Computed values

[DFT-r2SCAN] amorphous In-Ga mixed oxide with a molar In-to-Ga ratio of 1:5, Ga atom (bonded to 5 O; 3.89 Å from the defect) at interstitial H (charge -1; as H on metal; nearest metals In at 1.8 Å, In at 2.0 Å, Ga at 2.8 Å, Ga at 2.8 Å and In at 3.2 Å) (remark: such values missed their lab check; a learned potential made the glass; usually not the lowest form at this charge; includes a lasting rearrangement of the glass): NQCC C_Q for Ga-71 = 24.4 MHz, quadrupolar asymmetry parameter ηQ = 0.41
[DD-PBE0 on HSE06 geometries] beta-Ga2O3 (C2/m), Ag on Ga's site, charge +1, spin 1/2, on the Ga site with 6 O at a mean 2.00 Å, about C1 symmetry, nucleus: O with 3 Ga at 1.92 to 2.13 Å and 1 Ag at 2.04 Å, 2.7 Å from the atom with the most spin: a_iso(¹⁷O) = -13.9 MHz, anisotropic ¹⁷O hyperfine coupling constant b (A∥ = a + 2b) = -7.32 MHz, CQ(¹⁷O) = -5.36 MHz, integrated spin magnetization in the atom's Voronoi volume = 0.039 electrons
[HISS] interstitial In near the interface of amorphous SiO2 on amorphous InGaZnO4 (model 2), 2.3 Å into the amorphous InGaZnO4 from interface 1, bonded to 4 O at charge +3 (remark: one site in one model; shallow levels aren't counted; includes a wider rearrangement of the stack; the defect moves or rebonds away from this site): equilibrium charge state over the entire bandgap of amorphous InGaZnO₄ = 3 e
[ωB97X-D3(BJ)] first-order saddle point on the gas-phase protolysis pathway from Sn(CH₃)₂Cl₂ + HCl to Sn(CH₃)Cl₃ + CH₄, on the singlet potential energy surface: unsigned imaginary frequency νi = 1159 cm^-1, Hirshfeld fragment charge (first reactant) = 0.18 e
[r2SCAN on HSE06 geometries] hexagonal GaN, defect pair of a Mg dopant on a Ga site and a Cd dopant on a Ga site, charge 0, spin 1, about Cs symmetry, nucleus: Ga with 4 N at 1.92 to 1.95 Å, 3.82 Å from the atom with the most spin, mean of 2 alike (remark: the isotropic part lacks core polarization; in a test radical the isotropic part was over 25% off the all-electron value): isotropic hyperfine parameter a(⁶⁹Ga) = -18.9 MHz, anisotropic part (A∥ − a_iso)/2 of the ⁶⁹Ga hyperfine interaction = 1.04 MHz
[PBEsol on rescaled r2SCAN geometries] Rh (Fm3̄m, no. 225), (111) cleavage through a layer of substitutional Fe on Rh sites, Fe coverage 4.0 atoms nm⁻² or 1 per 4 primitive 1×1 cells, no net cell charge, cleavage through a 2.19 Å interlayer gap (remark: not checked against measurements): rigid ΔW_sep per Fe atom (doped minus pure crystal) = 0.04 eV, maximum traction under rigid separation (estimated at the r2SCAN peak-traction opening) = 36.9 GPa, estimated change in peak cohesive stress (σ_max − σ_max,pure)/σ_max,pure at the r2SCAN peak-traction opening = -2.4 %
[HSE06 (partly with r2SCAN force constants) + T-matrix and Boltzmann transport] monoclinic ZrO₂ (P2₁/c, no. 14), B dopant on a Zr site, 1×10²⁰ cm⁻³ defects in the -1 charge state, B displaced on relaxation into an interstitial–vacancy-like pair, without phonon–carrier scattering (remark: the same calculation in r2SCAN missed its lab check on dopants that give free carriers; the host's anharmonic force constants fit less well than usual): mean inverse phonon lifetime at 8 THz from the defect mass difference alone = 54 ns⁻¹
[DFT-HSE06] 4H-SiC (P6₃mc, no. 186), defect pair of an O dopant on a C site and a Mg dopant on a Si site, 4H polytype, charge +1, spin 1/2, on the hexagonal site of C and the quasi-cubic site of Si, about C1 symmetry, nucleus: O with 3 Si at 1.91 to 1.92 Å and 1 Mg at 2.09 Å, part of the defect, 3.49 Å from the atom with the most spin: oxygen-17 hyperfine interaction tensor eigenvalue closest to zero = 0.75 MHz, oxygen-17 hyperfine interaction tensor eigenvalue with the middle absolute value = 2.11 MHz, ¹⁷O A-tensor eigenvalue of largest magnitude = 2.20 MHz, core contribution to the ¹⁷O Fermi contact term = 0.21 MHz